First-principles data

At the r2SCAN level, the coherent twin boundary on (111) in cubic cadmium telluride (CdTe) (space group F-43m) (rotation twin, p = 2×10²⁰ cm⁻³) shows an expansion normal to the fault plane of 0.013 Å.

At the rev-vdW-DF2 level, SiH2F2 on Mo(321) (remark: some starts fell apart, so it may be short-lived) shows a ΔE_ZPE upon adsorption of -0.07 eV, a Bader net charge Q_ads of -0.72 e, a ΔΦ_ads at an area of 1.11 nm² per adsorbate of 0.35 eV and a highest-frequency harmonic mode of the adsorbate of 1514 1/cm.